{"formula": "GdPd2Ga3", "sg": "P6/mmm", "case": "on the lattice of GdPd2Al3", "xc": "PBEsol", "density of states N(E) averaged over approximately EF ± 0.2 eV [states/eV per atom]": 0.429, "spin polarization P close to the Fermi level [%]": -12.90, "highest spin moment of any atom [μB]": 7.002}